crystal; symmetry; theory; remark; K/μ; longitudinal sound velocity [km/s]; transverse sound velocity [km/s]; Debye sound velocity v_D [km/s]; Debye temperature (Θ_D) [K]; minimal lattice thermal conductivity (k_min) [W/mK]
Nb4Rh3Ir; Pmmm; r²SCAN; metallic, and in good metals electrons carry most of the heat; 2.79; 5.60; 2.76; 3.10; 368; 0.99